First-principles data

When TiAs in P6₃/mmc, no. 194 (uniaxial strain ∥ [112̄0]: +4.5%) is calculated with r2SCAN meta-GGA, the electron-phonon resistivity at 300 K is 42.9 μΩ-cm.
When Ga₄AlPAs₄ in R3m, no. 160 (ε_biax = -2.25% in the (0001) plane) is calculated with TM, the theoretical band-gap energy is 1.09 eV.
When AgCuGa₂O₄ in P6̄m2, no. 187 (under 3 GPa pressure) is calculated with HSE06 hybrid DFT, the theoretical Eg (direct) is 3.188 eV.
When CaPd₃B in P4mm, no. 99 is calculated with GGA-PBEsol, the mean density of states in a window of roughly ±0.2 eV centred on EF is 0.377 states/eV per atom.
When AlNbO₄ in Cmmm, no. 65 is calculated with GGA-PBEsol, the bulk modulus K is 221 GPa.
When SiP in P3̄m1, no. 164 is calculated with r2SCAN+D3(BJ), the crystallographic density Dx is 2.402 g/cm3, the average nearest-neighbor distance is 2.256 Å, the lattice parameter along the a axis is 3.520 Å, the length of lattice vector c is 7.610 Å and the min. NN distance for Si is 2.256 Å. Experiment gives SiP (Cmc21) a density of 2.4 g/cm³ (powder).
When BaScZn₂Ge₂ in P3̄m1, no. 164 is calculated with vdW-DF3-opt2 (remark: doubtful: it includes the strain energy of another functional's geometry), the formation energy is -0.55 eV/atom.
When Y₃Co₂Ga in P4/mmm, no. 123 (ε_biax = -1.5% in the (001) plane) is calculated with r2SCAN meta-GGA, the (001) out-of-plane strain is 1.063 %.